{"formula": "ZrWN", "sg": "P3m1", "xc": "DFT (PBE)", "density of states within about 0.2 eV of the Fermi level [states/eV per atom]": 0.314, "mean Fermi velocity [10⁵ m/s]": 6.258}